DFT results

the gas-phase dissociation Co(vtms)(CO)(NO)⁻ → Co(vtms)(NO)⁻ + CO, vtms: vinyltrimethylsilane by ωB97M-V//ωB97X-D3(BJ) (remark: not checked against measurements; the double hybrid and the other functionals disagree; spin-contaminated) -> dissociation energy at 0 K 1.30 eV
the gas-phase dissociation ScH(NMe2)2⁺ → ScH(NMe2) + NMe2⁺ (rearranged) by ωB97M-V//ωB97X-D3(BJ) (remark: not checked against measurements) -> dissociation energy at 0 K 2.15 eV
gas-phase dissociation Si(OMe)3(dmp)⁺ → Si(OMe)3 + dmp⁺ (rearranged), dmp: 3-dimethylaminopropyl by ωB97M-V//ωB97X-D3(BJ) (remark: not checked against measurements) -> dissociation energy at 0 K 1.89 eV
gas-phase dissociation Cr(CO)4(CNMe)⁺ → Cr(CO)4⁺ + CNMe, CNMe: methyl isocyanide by ωB97M-V//ωB97X-D3(BJ) (remark: not checked against measurements; far from the other functionals; the double hybrid and the other functionals disagree; a ground state's spin is unsure) -> dissociation energy at 0 K 1.46 eV
the gas-phase dissociation Pt(OH)(hfac)⁺ → Pt(hfac) + OH⁺, hfac: hexafluoroacetylacetonato by ωB97M-V//ωB97X-D3(BJ) (remark: not checked against measurements) -> dissociation energy at 0 K 7.53 eV
Br-atom loss from the weakly bound gas-phase complex InBr3(C2H4)⁻ to give InBr2(C2H4)⁻ by ωB97M-V//ωB97X-D3(BJ) (remark: not checked against measurements) -> dissociation energy at 0 K 2.20 eV
the gas-phase dissociation La(NEtMe)2(OH)⁺ → La(NEtMe)2 + OH⁺ by ωB97M-V//ωB97X-D3(BJ) (remark: not checked against measurements) -> dissociation energy at 0 K 11.92 eV
gas-phase dissociation RhCp(NCMe)⁺ (rearranged) → RhCp⁺ + MeCN, NCMe: acetonitrile by ωB97M-V//ωB97X-D3(BJ) (remark: not checked against measurements) -> dissociation energy at 0 K 2.00 eV
gas-phase dissociation YPhCl2⁺ (rearranged) → YPhCl⁺ + Cl by ωB97M-V//ωB97X-D3(BJ) (remark: not checked against measurements) -> dissociation energy at 0 K 3.41 eV
the gas-phase dissociation MnEt(CO)4⁺ → MnEt(CO)3 + CO⁺ by ωB97M-V//ωB97X-D3(BJ) (remark: not checked against measurements; far from the other functionals; the double hybrid and the other functionals disagree) -> dissociation energy at 0 K 8.11 eV
the gas-phase dissociation CoCp(CO)(NMe3)⁺ → Co(CO)(NMe3) + Cp⁺ by ωB97M-V//ωB97X-D3(BJ) (remark: not checked against measurements) -> dissociation energy at 0 K 5.61 eV
the gas-phase dissociation Sc(NMe2)2(OH)⁻ → Sc(NMe2)(OH)⁻ + NMe2 by ωB97M-V//ωB97X-D3(BJ) (remark: not checked against measurements) -> dissociation energy at 0 K 3.21 eV
gas-phase dissociation GeCl3(hfac)⁺ → GeCl3⁺ + hfac, hfac: hexafluoroacetylacetonato by ωB97M-V//ωB97X-D3(BJ) (remark: not checked against measurements) -> dissociation energy at 0 K 1.61 eV
gas-phase dissociation TePhCl⁻ → TeCl + Ph⁻ by ωB97M-V//ωB97X-D3(BJ) (remark: not checked against measurements) -> dissociation energy at 0 K 3.23 eV
the gas-phase dissociation Co(iPr-amd)2⁺ → Co(iPr-amd) + iPr-amd⁺ (rearranged), iPr-amd: N,N'-diisopropylacetamidinato by ωB97M-V//ωB97X-D3(BJ) (remark: not checked against measurements) -> dissociation energy at 0 K 3.14 eV
gas-phase dissociation InMe2(iPr-amd)⁺ → InMe(iPr-amd) + CH3⁺, iPr-amd: N,N'-diisopropylacetamidinato by ωB97M-V//ωB97X-D3(BJ) (remark: not checked against measurements) -> dissociation energy at 0 K 5.54 eV
gas-phase dissociation Sn(MeCp)2⁺ (rearranged) → Sn(MeCp) + MeCp⁺ by ωB97M-V//ωB97X-D3(BJ) (remark: not checked against measurements; a ground state's spin is unsure) -> dissociation energy at 0 K 3.75 eV
gas-phase dissociation Nb(O)H(OiPr)2⁺ (rearranged) → Nb(O)H(OiPr) + OiPr⁺ (rearranged) by ωB97M-V//ωB97X-D3(BJ) (remark: not checked against measurements) -> dissociation energy at 0 K 3.48 eV
gas-phase dissociation GeMe3(dmae)⁺ → GeMe3 + dmae⁺ (rearranged), dmae: 2-dimethylaminoethoxo by ωB97M-V//ωB97X-D3(BJ) (remark: not checked against measurements) -> dissociation energy at 0 K 1.49 eV
gas-phase dissociation InCp3⁻ (rearranged) → InCp2⁻ + Cp by ωB97M-V//ωB97X-D3(BJ) (remark: not checked against measurements) -> dissociation energy at 0 K 0.46 eV
the gas-phase dissociation WOCl4(py)⁺ → WOCl4⁺ + pyridine, py: pyridine by ωB97M-V//ωB97X-D3(BJ) (remark: not checked against measurements) -> dissociation energy at 0 K 2.04 eV
the gas-phase dissociation Cr(CO)4(SMe2)⁺ → Cr(CO)3(SMe2)⁺ + CO by ωB97M-V//ωB97X-D3(BJ) (remark: not checked against measurements; far from the other functionals; the double hybrid and the other functionals disagree; a ground state's spin is unsure) -> dissociation energy at 0 K 0.44 eV
gas-phase dissociation NbCl4(OtBu)⁻ → NbCl4 + OtBu⁻ by ωB97M-V//ωB97X-D3(BJ) (remark: not checked against measurements) -> dissociation energy at 0 K 4.48 eV
the gas-phase dissociation Te(OiPr)2⁺ → Te(OiPr) + OiPr⁺ (rearranged) by ωB97M-V//ωB97X-D3(BJ) (remark: not checked against measurements) -> dissociation energy at 0 K 0.35 eV
the gas-phase dissociation WOCl4(py)⁻ → WOCl4⁻ + pyridine, py: pyridine by ωB97M-V//ωB97X-D3(BJ) (remark: not checked against measurements; far from the other functionals) -> dissociation energy at 0 K 0.62 eV
gas-phase dissociation Sn(dmae)2⁺ → Sn(dmae) + dmae⁺ (rearranged), dmae: 2-dimethylaminoethoxo by ωB97M-V//ωB97X-D3(BJ) (remark: not checked against measurements) -> dissociation energy at 0 K 1.89 eV
gas-phase dissociation Ru(vtms)(CO)3⁺ → Ru(CO)3⁺ + SiMe3(vinyl), vtms: vinyltrimethylsilane by ωB97M-V//ωB97X-D3(BJ) (remark: not checked against measurements; far from the other functionals) -> dissociation energy at 0 K 2.09 eV
the gas-phase dissociation TiCl3(hmds)⁺ → TiCl2(hmds) + Cl⁺, hmds: bis(trimethylsilyl)amido by ωB97M-V//ωB97X-D3(BJ) (remark: not checked against measurements) -> dissociation energy at 0 K 7.85 eV
gas-phase dissociation Zr(NMe2)⁺ (rearranged) → Zr + NMe2⁺ (rearranged) by ωB97M-V//ωB97X-D3(BJ) (remark: not checked against measurements; an atom's spin-orbit lowering may be too small) -> dissociation energy at 0 K 3.44 eV
gas-phase dissociation ScCl2(NEt2)⁺ → ScCl(NEt2)⁺ + Cl by ωB97M-V//ωB97X-D3(BJ) (remark: not checked against measurements) -> dissociation energy at 0 K 3.22 eV
gas-phase dissociation SbMe2(NHtBu)⁻ → SbMe2 + NHtBu⁻ by ωB97M-V//ωB97X-D3(BJ) (remark: not checked against measurements; the ion is at best metastable) -> dissociation energy at 0 K 1.11 eV
the gas-phase dissociation Co(CO)2(NO)(SMe2)⁻ (in loosely held pieces) → Co(CO)2(SMe2) + NO⁻ by ωB97M-V//ωB97X-D3(BJ) (remark: not checked against measurements; spin-contaminated) -> dissociation energy at 0 K 2.37 eV